Simulation summary

With r2SCAN meta-GGA, we obtain for La3Pt4Al7 (space group C2/m, monoclinic) a hyperbolic bandwidth of 0.00 eV and an average interband ε₂ between 800 and 2500 nm of 47. Calculations on Zr2BeAs (space group P21/m, monoclinic) with r2SCAN meta-GGA yield a nearest-neighbour bond length d(Be–As) of 2.31 angstrom and a nearest-neighbour bond length d(Zr–Be) of 2.68 angstrom. Calculations on La3RuAl3Sn2 (space group P-62m, hexagonal) with r2SCAN meta-GGA yield a rigidity modulus of 41.2 GPa, an E of 103 GPa, a Poisson ratio of 0.25, a density of 6.21 g/cm3, a bulk modulus of elasticity of 66.2 GPa and a universal anisotropy index A^U of 0.95. Calculations on Fe2NiPt (space group Pmmm, orthorhombic) with r2SCAN meta-GGA yield a magnetic moment at the Fe site of 3.11 μB, a magnetic moment at the Ni site of 0.83 μB and a magnetic moment at the Pt site of 0.36 μB. Calculations on Ba2Si3 (space group Cmcm, orthorhombic) with r2SCAN meta-GGA yield a barium 5d density of states at the Fermi energy per eV per barium atom of 0.46 and a silicon 3p density of states at the Fermi energy per eV per silicon atom of 0.21. With r²SCAN+rVV10, we obtain for CsAgPuS3 (space group Cmcm) an effective DOS N_v (T = 300 K) of 6.5e+19 cm⁻³, a ΔE to next VB (same spin) of 0.21 eV and a depth of the opposite-spin valence-band top below the VBM of 0.45 eV. Calculations on Pd5Pt6Bi (space group Immm, orthorhombic) with r2SCAN meta-GGA yield a resistivity–mean free path product along the worst axis of 12.7 ×10⁻¹⁶ Ω m². Calculations on MgB2C2 (space group Cmce, orthorhombic) with r²SCAN shifted to the HSE06 gap yield a computed absorption onset relative to the band gap of 0.32 eV, a direct absorption onset at α = 10 μm⁻¹ of 2.37 eV, a direct absorption coefficient at 589 nm of 0.031 per μm and an ideal PCE at 0.5 μm absorber thickness (direct transitions only) of 15.5 %. With r2SCAN meta-GGA, we obtain for VCoRu2 (space group P4/mmm, tetragonal) an ε″ (interband, 0.5 eV) of 113, an ε″ (interband, 0.75 eV) of 70, an ε″ (interband, 1 eV) of 66, an ε″ (interband, 1.25 eV) of 60, an ε″ (interband, 1.5 eV) of 56 and an ε″ (interband, 2 eV) of 53. With r2SCAN meta-GGA, we obtain for SrAg2RuF8 (space group P2/m) a bulk/shear modulus ratio of 2.67, a longitudinal sound velocity of 3.70 km/s, a transverse speed of sound of 1.85 km/s, an average speed of sound of 2.08 km/s, a θ_Debye of 252 K and a κ_ph,min of 0.68 W/mK. With r2SCAN meta-GGA, we obtain for W2RuIr (space group Pmma, orthorhombic) a ΔE_f of -0.1 eV atom⁻¹. Calculations on Mn2TeSe2 (space group Immm, orthorhombic) with r2SCAN meta-GGA yield an absorption cross section per particle volume (C_abs/V) for a small sphere immersed in water, 400 to 700 nm of 27 μm²/μm³ and an absorption cross section per particle volume (C_abs/V) for a small sphere immersed in water, 700 to 1350 nm of 11 μm²/μm³. Calculations on HfCo4Pd (space group F-43m) with r2SCAN meta-GGA yield an atomic volume of 13 Å3/atom. With r2SCAN meta-GGA, we obtain for Zr2MoAl (space group P4/mmm, tetragonal) a rigidity modulus of 50.9 GPa, an E of 135 GPa, a Poisson ratio of 0.32, a density of 6.64 g/cm3, a bulk modulus of elasticity of 127 GPa and a universal anisotropy index A^U of 0.15. With r2SCAN meta-GGA, we obtain for Y2NiAl7 (space group I41md, tetragonal) an ε″ (interband, 0.5 eV) of 58, an ε″ (interband, 0.75 eV) of 51, an ε″ (interband, 1 eV) of 45, an ε″ (interband, 1.25 eV) of 39, an ε″ (interband, 1.5 eV) of 36 and an ε″ (interband, 2 eV) of 27. With r2SCAN meta-GGA, we obtain for K2ZnCr2O8·2H2O (space group C2/c, monoclinic) a mean net atomic charge of K from Bader analysis of 0.89 e, a mean net atomic charge of Zn from Bader analysis of 1.46 e, a mean net atomic charge of Cr from Bader analysis of 2.19 e, a mean net atomic charge of O from Bader analysis of -1.01 e and a mean net atomic charge of H from Bader analysis of 0.63 e.